First-principles data

Task: estimate the HSE06 result for Co7Ge in Fm-3m.
Answer: lowest optical phonon at the zone centre (negative if imaginary) 118.1 cm⁻¹

Task: estimate the r2SCAN result for Y2Fe4Si3Ge in Amm2 (+2.4% biaxial strain in the (001) plane).
Answer: lowest optical phonon at the zone centre (negative if imaginary) 121.9 cm⁻¹

Task: estimate the MACE-MPA-0 (machine-learned potential) result for Sr2ScSbO6 in C2/m.
Answer: lowest optical phonon at the zone centre (negative if imaginary) 63.51 cm⁻¹

Task: estimate the r2SCAN result for KBa2AsO5 in Immm (remark: doubtful: two programs disagree under PBEsol).
Answer: lowest optical phonon at the zone centre (negative if imaginary) -242.6 cm⁻¹

Task: estimate the PBEsol result for PbZrO3 in R-3.
Answer: lowest optical phonon at the zone centre (negative if imaginary) 86.25 cm⁻¹

Task: estimate the r2SCAN result for Ta5W in P4/mmm.
Answer: lowest optical phonon at the zone centre (negative if imaginary) 55.46 cm⁻¹

Task: estimate the HISS result for Ca2NiPt3 in R-3m.
Answer: lowest optical phonon at the zone centre (negative if imaginary) 74.81 cm⁻¹

Task: estimate the WC result for CsInSe2 in I-4m2.
Answer: lowest optical phonon at the zone centre (negative if imaginary) 54.27 cm⁻¹

Q: What does HSE06 give for In2Si2S3O3 in P1 (+2% [001] uniaxial strain)?
A: The lowest optical phonon at the zone centre (negative if imaginary) is 59.11 cm⁻¹.

Q: What does SevenNet-l3i5 (machine-learned potential) give for VCrO2 in R-3m (remark: not the ground state; doubtful: it relaxed to a cell whose proportions differ from the given one's by over 8%)?
A: The lowest optical phonon at the zone centre (negative if imaginary) is -434.1 cm⁻¹.

Task: estimate the rVV10 result for HfSnPt3Se10 in P3m1 (at 1.5 GPa).
Answer: lowest optical phonon at the zone centre (negative if imaginary) 18.50 cm⁻¹

Task: estimate the r2SCAN result for ordered BeS0.2Te0.8 in Imm2.
Answer: lowest optical phonon at the zone centre (negative if imaginary) 72.16 cm⁻¹, mean electronic relative permittivity 6.623 and long-wavelength refractive index (mean over directions) 2.574